According to PET-OMAD-S (machine-learned potential), a neutral Pt vacancy (site 3 of 3) in Al3Pt4MgCa2 (space group P-4m2) (40-atom cell, from the pure elements) has an energy of formation of 2.54 eV.
According to HSE06, a substitutional Te impurity at the Se site in HgCdMg2Se4 (space group I-42m) (1 in 16) (remark: doubtful: it includes the strain energy of another functional's geometry) has a substitution energy of 0.59 eV.
At the r2SCAN+D3(BJ) level, neutral antisite Sn on the Sc sublattice (site 2 of 2) in SnZnSc2N4 (space group Pm) (32-atom cell, from the pure elements) (remark: doubtful: it includes the strain energy of another functional's geometry) shows an energy of formation of 4.71 eV.
At the HSE06 level, a substitutional Ag impurity at the Ta site in tantalum tetratelluride (space group C2/c) (1 in 6) (remark: doubtful) shows a substitution energy of 2.09 eV.
According to PBEsol, the (1 0 1) surface plane of Ga3VHf4 (space group I4/mcm) (11.6 Å film) has a calculated energy band gap of 0.00 eV.
According to HISS, the (1 0 1) surface plane of Ag3Pt2 (space group I4/mmm) (8.3 Å film) has an electron work function of 4.62 eV.
According to PBEsol, a substitutional Ag impurity at the Cd site in cubic perovskite rubidium cadmium fluoride (1 in 7) has a net spin magnetic moment per cell of 1 μB and a maximum site-projected spin moment of 0.513 μB.
At the r2SCAN+D4 level, the (010) surface of Zn2SeTe (space group Cm) (8.3 Å film) shows an electron affinity (EA) of 3.42 eV.